{"formula": "VPt6Ag", "sg": "P4/mmm, #123", "xc": "r2SCAN", "net magnetic moment [μB per atom]": 0.00}
{"formula": "Sr12As5N2", "sg": "C2/m", "xc": "r²SCAN+rVV10", "net magnetic moment [μB per atom]": 0.15}
{"formula": "MnAmI6", "sg": "C2/m", "xc": "r²SCAN+U+rVV10", "net magnetic moment [μB per atom]": 0.00}
{"formula": "Eu3Ge2As4", "sg": "P21/c, #14", "xc": "r²SCAN+rVV10", "net magnetic moment [μB per atom]": 2.32}